Simulation summary

K2Ag2TiS4 (potassium silver titanium sulfide) (C222, No. 21), neutral silver-on-titanium antisite, simulation box of 36 atoms by DFT-r2SCAN -> average outward movement of the atoms coordinating the defect site 0.204 Å, largest displacement magnitude among host-lattice atoms 0.212 Å
(1 1 0) intermetallic ScHf4Rh5 surface (P4/mmm, No. 123), 4.6 Å thick film by r2SCAN+SOC -> D(E) averaged from about 0.2 eV below to about 0.2 eV above EF 0.659 states/eV per atom
W3Si5C8 (Pm, No. 6), substitutional germanium impurity at the carbon site (site 7 of 8), substitution level 1/16 by DFT-r2SCAN -> a-axis lattice constant 5.754 Å, length of lattice vector b 3.140 Å, unit cell dimension c 10.51 Å, average of the 4 shortest interatomic distances from the doping site 2.419 Å, relative change in volume per atom 4.448 %
In3Ga2P5 (C2), (100) surface, 18.0 Å film by DFT-r2SCAN -> IP 4.78 eV
Ag2SnSb (silver tin antimonide) (P21/m, No. 11), neutral tin vacancy, simulation box of 32 atoms by DFT-r2SCAN -> average outward movement of the atoms coordinating the defect site -0.006 Å, largest displacement magnitude among host-lattice atoms 0.218 Å
intermetallic Ag7Al (Fm-3m, No. 225), neutral aluminum interstitial, Al-rich limit, 32-atom supercell by DFT-PBEsol -> formation energy E_f 1.82 eV
intermetallic Zr3Pd2In (P4/mmm, No. 123), neutral palladium-on-indium antisite, simulation box of 24 atoms by DFT-r2SCAN -> average outward movement of the atoms coordinating the defect site -0.036 Å, largest displacement magnitude among host-lattice atoms 0.072 Å
(1 1 0) β-ZrBaF6 surface, 9.5 Å thick film by DFT-PBEsol -> computed Eg (direct) 6.337 eV